crystal & symmetry & system & functional & remark & result & expt. \\
\hline
KMgTlSiTe4 & I222 & Se substituting for Te, 1 in 16 & vdW-DF-C09 & - & theoretical largest E$_{g}$ near the Fermi energy 1.726 eV; theoretical energy gap between occupied and unoccupied states 1.726 eV & - \\
(11$\bar{2}$0)-oriented NbHf$_{3}$C$_{2}$Si$_{2}$ surface & P3m1 & 4.8 Å thin film & TM & - & electronic DOS in a window of about ±0.2 eV centered on the Fermi energy 0.736 states/eV per atom & - \\
ordered Li$_{2}$BaCd$_{2}$Si$_{0.5}$Ge$_{1.5}$ & Cm & - & PBEsol & - & electronic DOS in a window of about ±0.4 eV centered on the Fermi energy 0.265 states/eV per atom; excess enthalpy over a mechanical mixture of R$\bar{3}$m Li$_{2}$BaCd$_{2}$Ge$_{2}$ and R$\bar{3}$m Li$_{2}$BaCd$_{2}$Si$_{2}$ 0.464 meV atom⁻¹ & - \\
Zn$_{2}$Ba$_{3}$P$_{4}$ & C2/m & - & N12 & - & average volume per atom 24.7 A^3/atom & - \\
(010)-oriented In$_{3}$AgAu$_{2}$YCa$_{2}$ surface & Amm2 & 6.8 Å thin film & AM05 & - & electronic DOS in a window of about ±0.2 eV centered on the Fermi energy 0.722 states/eV per atom & - \\
(11$\bar{2}$0)-oriented NiPt$_{2}$PdGe$_{2}$ surface & P3m1 & 8.0 Å thin film & MACE-MPA-0 (machine-learned potential) & - & γ$_{surf}$ 1.26 J/m² & - \\
(100)-oriented ordered In$_{0.8}$Ga$_{0.2}$P surface & I$\bar{4}$m2 & 4.1 Å thin film & HSE06 & - & theoretical smallest direct gap 2.216 eV & bulk In0.8Ga0.2P (alloy, F-43m): band gap 1.54 eV (single crystal, 300 K, direct, absorption) \\
Cu$_{3}$CaSi$_{2}$Ge$_{2}$O$_{12}$ & C2/m & - & GAM & - & ΔE$_{f}$ -1.38 eV atom⁻¹ & - \\
ordered In$_{0.125}$Ga$_{0.5}$Al$_{0.375}$P & Pm & gallium-site tin (Sn$_{\mathrm{Ga}}$) (site 3 of 3), on 1 of 8 sublattice sites & r2SCAN & - & length of lattice vector a 6.789 Å; b lattice parameter 7.834 Å; c lattice constant 6.789 Å; mean distance between the dopant and its 4 nearest neighbours 2.555 Å; relative variation of the volume per atom 1.702 % & - \\
(010)-oriented ZnCdMgTe$_{3}$ surface & Imm2 & 4.5 Å thin film & r2SCAN+rVV10 & - & ionization potential (IP) 5.75 eV & - \\
(311)-oriented Bi$_{3}$Ba surface & Pm$\bar{3}$m & 6.1 Å thin film & r2SCAN+SOC & doubtful: it includes the strain energy of another functional's geometry & γ$_{surf}$ 0.37 J/m² & - \\
CaRu2BSi2 & P4/mmm & - & PBEsol+DMFT & - & largest screened d-shell local moment in the paramagnetic phase 0.029 μB; largest instantaneous d-electron local moment 1.415 μB; quasiparticle mass renormalisation 1.055 & - \\
ordered CuIn$_{0.75}$Al$_{0.25}$O$_{2}$ & P$\bar{3}$m1 & - & r2SCAN & - & length of lattice vector a 3.191 Å; c lattice constant 23.21 Å & - \\
Mg3AuZn8 & Cm & neutral Mg vacancy (next to 3 Au, 1 Mg and 12 Zn), 36-atom cell, from the pure elements & r2SCAN+SOC & doubtful: it includes the strain energy of another functional's geometry & defect formation energy 1.15 eV & - \\
(100)-oriented ZnMg$_{2}$O$_{3}$ surface & Cmc2$_{1}$ & 14.7 Å thin film & HSEsol & - & theoretical band gap 4.07 eV & - \\
niobium ditelluride & P$\bar{6}$m2 & isolated sheet, 2L & v2-sregTM & - & electronic DOS in a window of about ±0.2 eV centered on the Fermi energy 0.984 states/eV per atom & - \\